formula, symmetry, system, theory, remark, result
NiPtO3, R-3, "F substituting for O, 1 in 24", r2SCAN+rVV10, not the ground state; doubtful, net spin magnetization integrated over the cell 17 μ_B
ordered Sn0.5Ge0.5Si2N4, I-4, "neutral interstitial germanium, 28-atom cell", AM05, -, calculated largest gap near EF 0.400 eV; calculated occupied-unoccupied gap 0.400 eV
Ag1 Sc1 Te2, P-421m, "(100)-oriented surface, 13.4 Å film", HSE, -, ionisation energy 5.72 eV
Ir1 Mn5, P-62m, -, GGA-PBEsol, -, bulk modulus B 327 GPa
Au3 In1 Sn3, R-3, -, SevenNet-0 (machine-learned potential), -, atomic volume 25.7 A^3/atom
Al3 Rh2 Ti1, P4/mmm, "(110)-oriented surface, 8.3 Å film", HSE, -, DOS within ~0.2 eV of EF 0.450 states/eV per atom
Au1 Cu4 Sc5, P4/mmm, -, PET-OMAD-S (machine-learned potential), -, atomic volume 17.0 A^3/atom
Sn1 Ti3, Pm-3m, "zinc dopant on a tin site, 25% Zn", HSE, -, DOS within ~0.4 eV of EF 0.884 states/eV per atom
Ca2 Hg1 Sn1, Fm-3m, "(110)-oriented surface, 16.0 Å film", HSE, -, conduction band minimum below the vacuum level 3.16 eV
Ni1 Ru1 Si1, Pnma, -, HSE, -, DOS within ~0.4 eV of EF 0.450 states/eV per atom
Pt8 W1, I4/mmm, -, GGA-PBEsol, -, E_form -0.21 eV atom⁻¹
ordered InP0.6As0.2Sb0.2, Cm, "neutral oxygen interstitial, 30-atom cell", GGA-PBEsol, -, calculated occupied-unoccupied gap 0.114 eV